crystal, symmetry, case, functional, result
Hf2MnAl3, R-3m, (21-31) face, DFT (r2SCAN), WF 3.91 eV
CoGe7, P-3m1, -, DFT (r2SCAN), theoretical density 5.99 g/cm^3; energy above the convex hull of competing phases 32 meV per atom; energy of cohesion 3.98 eV/atom; DOS(EF) 0.16 per eV per atom